Simulation summary

| compound | symmetry | case | method | remark | result |
|---|---|---|---|---|---|
| the reaction RuCl2(CO)2* → RuCl2(CO)* + CO* on Ru(0001) precovered with 5.9 N per nm² | - | 1.02 nm² cell | rev-vdW-DF2 | this method missed its lab check on clean surfaces' barriers; the layer rearranges into a higher form than its reference, and a lower one may exist; the barrier may be too high, as the path starts above the reactants' lowest state; the saddle has no imaginary mode on a rigid slab | reverse reaction barrier with respect to separately adsorbed products 1.27 eV |
| cassiterite (SnO$_{2}$) | - | fluorine-for-oxygen substitution (FO) | r2SCAN with HSE06 band edges | a further charge may be stable; this method missed its lab check | upper limit of the stable charge-state range 1 e; lowest stable charge state q 0.00 e |
| aniline adsorbed on bare NiAl(110) | - | coverage 1.08 per nm², intact | r2SCAN+rVV10 | this method missed its lab check | adsorption energy (negative if bound) -1.10 eV |
| nonpolar Pbcn phase of HfO$_{2}$ with 3.12% of the cations replaced by Al, 3.12% by Gd and 1.56% of the O atoms removed for charge neutrality | - | stress-free, one quasi-random Hf30AlGdO63 cell | r2SCAN+rVV10 | - | average Bader charge per Al atom 2.58 e; average Bader charge per Hf atom 2.73 e; average Bader charge per Gd atom 2.22 e; average Bader charge per O atom -1.38 e |
| bare TiN(100) | - | full inhibitor layer of ethanol (bound by EtOH → C2H5O* + ½ H2), 1.78 nm² cell, 6.7 molecules per nm² | r2SCAN+rVV10 | - | mean d_O-Ti at the adsorbate-surface interface 1.82 angstrom; average Bader charge on each molecule's largest adsorbed fragment -0.54 e; change in cell dipole moment relative to the uninhibited surface, positive with the positive end outward -0.56 e Å |
| Rh | Fm-3m | free-standing 0.67 nm thick (110) film, 5 atomic layers, with 9.8 F atoms/nm² adsorbed in an ordered layer on the top face | PBEsol on rescaled r2SCAN geometries | functionals differ widely on its moments | maximum atomic magnetic moment 0.00 Bohr magnetons |
| gallium-doped wurtzite Al$_{0.75}$Sc$_{0.25}$N (16.7% of cation sites) | - | stress-free, one quasi-random Al28Sc12Ga8N48 cell | HSE06 | - | piezoelectrically stiffened longitudinal sound velocity along the c axis 8.83 km s⁻¹ |
| reaction TiCl* + H* → Ti* + HCl* on Si-terminated C49-TiSi2(021) (axes a < c < b) | - | - | harmonic transition-state theory on RPBE//rev-vdW-DF2 | - | log10 of the forward rate constant in site⁻¹ s⁻¹ at 200 °C and unit coverages -13.1; log10 of the forward rate constant in site⁻¹ s⁻¹ at 300 °C and unit coverages -8.5; log10 of the forward rate constant in site⁻¹ s⁻¹ at 400 °C and unit coverages -5.2; log10(k$_{rev}$/s⁻¹) at 300 °C, per site at unit coverages 10.0 |